formula, symmetry, case, method, remark, computed band gap in the photodiode [eV]
cubic Tm2O3, -, "wavelength: 213, thickness: 1200, diameter: 40, bias: 3, gap: HSE06, bands: semilocal, hole mobility: 3.5", "HSE06, without spin-orbit coupling", with an input set by hand; 4f levels left out, 5.63
CaAs2O6, "P63/mcm, no. 193", "wavelength: 193, thickness: 2000, diameter: 80, bias: 5, gap: HSE06, bands: semilocal", "HSE06, with r2SCAN's spin-orbit correction", -, 5.65
HgZnAsBr, "Pna21, no. 33", "wavelength: 355, thickness: 2000, diameter: 80, bias: 5, gap: HSE06, bands: semilocal", "HSE06, with r2SCAN's spin-orbit correction", -, 2.83
Sr2SnO4 (strontium tin oxide), "P42/ncm, no. 138", "wavelength: 193, thickness: 2000, diameter: 80, bias: 5, gap: HSE06, bands: semilocal", "HSE06, with r2SCAN's spin-orbit correction", -, 4.57